Compound; Symmetry; Case; Theory; Result; expt.
MnAl; Pm-3m; -; HSE; "density of states within about 0.2 eV of the Fermi energy 0.316 states/eV per atom; spin polarisation near the Fermi level -34.46 %; highest spin moment of any atom 3.461 μ_B"; MnAl (τ, P4/mmm): ordered moment = 1.94 μB (for Mn)
CuIr3Ti2Si4; No. 115; lattice fixed to that of Zr2Ir3CuSi4; GGA-PBEsol; "density of states within about 0.2 eV of the Fermi energy 0.560 states/eV per atom; elastic stiffness coefficient c11 186.4 GPa; elastic stiffness coefficient c12 110.5 GPa; elastic stiffness coefficient c13 181.4 GPa; elastic stiffness coefficient c33 168.3 GPa; elastic stiffness coefficient c44 36.79 GPa"; -
Sc4SiGeS2; No. 65; -; PET-MAD-S 1.6 (machine-learned potential); lowest zone-center optical phonon frequency (negative if imaginary) 125.8 cm^-1; -
Ge6SSe3Te2; No. 156; biaxial ε∥ = +2%, (0001) plane; GGA-PBEsol; volume 23.1 Å³ per atom; -
AlBi2RuO6; No. 148; -; GGA-PBEsol; "vL (polycrystal) 5.073 km/s; transverse acoustic velocity vT in polycrystalline form 2.526 km/s; Debye temperature from elastic constants 374.0 K"; -
Zn3Mg2SeSTe3; No. 20; -; GGA-PBEsol; direction-averaged hole mass mh (harmonic mean) 0.312 m0; -
GaCoInF6; No. 5; -; r²SCAN; net spin moment 0.33 μB/atom; -
BiScNa2Se2S2; No. 10; biaxial ε∥ = +1%, (001) plane; vdW-DF-cx; "direction-averaged hole mass mh (harmonic mean) 0.416 m0; strain-induced change in total energy 1.330 meV atom⁻¹; mean in-plane stress σ∥ (positive = tensile) 1.009 GPa"; -